Computed values

* RbAuF4 in I4/mcm: r²SCAN pressure derivative of the band gap -15.2 meV/GPa, calculated band gap volume deformation potential 0.33 eV, calculated volume deformation potential of the minimum direct band gap 0.20 eV, modulus of hydrostatic compression 21.5 GPa
* C10H8CdClN3O2 in P-1: r²SCAN+rVV10 pressure derivative of the band gap -122 meV/GPa, calculated band gap volume deformation potential 1.27 eV, calculated volume deformation potential of the minimum direct band gap 1.07 eV, modulus of hydrostatic compression 10.4 GPa